- zircon (ZrSiO4), defect pair of phosphorus at the silicon position and an oxygen vacancy defect (PSi–VO), charge +1, atom: Zr with 7 O at 2.06 to 2.27 Å, 2.2 Å from the defect: r2SCAN ΔSCF (remark: such values missed their lab check, which had only other elements) binding-energy shift of the Zr 3d photoemission peak from its position in the defect-free material 0.36 eV, initial-state term of ΔE_B(Zr 3d) (defective minus perfect crystal) 0.53 eV, final-state term of the Zr 3d CLS (referenced to the defect-free bulk) -0.17 eV
- monoclinic hafnium(IV) oxide (P21/c, no. 14), defect pair of sulfur at the oxygen position and zirconium at the hafnium position (SO–ZrHf), charge +2, on the O site with 3 Hf at 2.04 to 2.14 Å, atom: Zr with 6 O at 2.03 to 2.28 Å and 1 S at 2.50 Å, part of the defect: r2SCAN ΔSCF (remark: such values missed their lab check, which had only other elements) Zr 3d XPS chemical shift vs. Zr on the Hf site (q = 0) 0.30 eV, Zr 3d initial-state CLS vs. Zr_Hf (q = 0) 0.50 eV, Zr 3d XPS shift due to final-state effects (referenced to zirconium substituting for hafnium in the 0 charge state) -0.20 eV